Calculated properties

1. CdZn2O3 (space group Imm2, no. 44): PBE V/N 13.6 Å³ per atom
2. (11-20)-oriented WN2 surface (space group P-6m2, no. 187), t_film = 5.8 Å: PBE (remark: doubtful: it includes the strain energy of another functional's geometry) specific surface energy 3.52 J m-2
3. Al2O3, (0001) thin film, ~9 Å thick: HSE06@PBE ionization potential 7.94 eV
4. YTiGe (space group P4/nmm, no. 129): r2SCAN density of states N(E) averaged over approximately E_F ± 0.4 eV 0.913 states/eV per atom